Calculated properties

formula	system	functional	remark	net Ti growth per cycle (400 °C) [atoms/nm²]
Al3Ti ALD (thermal, substrate: Al-terminated Al3Ti(110), pulse 1: Ti(C6H6)2, pulse 2: AlH3(N(CH3)3))	doses: 10 Pa for 2 s then 100 Pa for 10 s, with 5 s purges	a mean-field microkinetic model on optB88-vdW//rev-vdW-DF2 (worse than guessing on published processes)	this model missed its lab check; the model has no sink for the precursor's carbon, so any that stays limits growth; the cycles deposit an excess of the co-reactant's metal, with solid Al4C3 favoured; the co-reactant alone keeps depositing its own metal	0.038